r²SCAN run on Ga2PAs (R3m) (remark: doubtful: it includes the strain energy of another functional's geometry) finished: enthalpy of formation = -0.5 eV per atom